According to r2SCAN + harmonic transition-state theory, I hopping between interstitial positions in rhodium silicide (Pnma, no. 62) (kick-out configuration with I in place of Si at the energy minimum, transport along the fastest axis [010]) (remark: not checked against measurements; the lowest interstitial has a host atom off its site, which may take a high barrier to reach; the small cell strains the interstitial, raising its energy; the small cell strains the saddle, raising its energy; one saddle of the network is mostly a move of host atoms, with an assumed prefactor; a lower path may have been missed; most of the impurity would be trapped at vacancies, so a measured diffusivity would be lower) has a base-10 logarithm of the diffusivity D (m²/s) at 100 °C of -46.1, a base-10 logarithm of the diffusivity D (m²/s) at 400 °C of -28.8, a base-10 logarithm of the diffusivity D (m²/s) at 800 °C of -20.7, a diffusion Ea (local Arrhenius slope, 400 °C) of 2.88 eV and a log₁₀[D₀/(m² s⁻¹)] at 400 °C of -7.2.

At the PBEsol + harmonic transition-state theory on rescaled r2SCAN geometries and vibrations level, P migration by the interstitial mechanism in Ti2AlC (P63/mmc) (in the slowest direction, along [001]) (remark: not checked against measurements; most of the impurity would be trapped at vacancies, so a measured diffusivity would be lower) shows a base-10 logarithm of the diffusivity D (m²/s) at 100 °C of -77.5, a base-10 logarithm of the diffusivity D (m²/s) at 400 °C of -45.6, a base-10 logarithm of the diffusivity D (m²/s) at 800 °C of -30.8, a diffusion Ea (local Arrhenius slope, 400 °C) of 5.31 eV and a log₁₀[D₀/(m² s⁻¹)] at 400 °C of -5.8.